Calculated properties

When the ligand transfer F* + SiCl(CH3)3 → Cl* + SiF(CH3)3, which hands Cl to a top Hf atom (originally bonded to 5 F and 1 O) on a-HfO₂ with 6.7 F/nm² (lateral cell area of 1.19 nm²) is calculated with r2SCAN+rVV10 (remark: one patch of a glass that a learned potential made; the surface is metastable, as it has a lower form), the bond distance of the new Cl–Hf bond in the final state is 2.35 Å.